Computed values

* W (110), bare, tetrakis(dimethylamido)zirconium adsorbed on a full inhibitor layer of aniline (bound by aniline → C6H6N* + ½ H2; 2.7 per nm²), less one molecule per cell,, slab cell with a surface area of 1.48 nm²: transition-state theory on rev-vdW-DF2//r2SCAN+rVV10 (remark: not checked against measurements; its electronic state is in doubt; with estimated vibrations) Arrhenius activation energy for molecular desorption (250 °C) 0.75 eV, log10 of the first-order rate constant for molecular desorption in s⁻¹ at 150 °C 10.1, log10 of the first-order rate constant for molecular desorption in s⁻¹ at 250 °C 11.8, log10 of the first-order rate constant for molecular desorption in s⁻¹ at 350 °C 12.9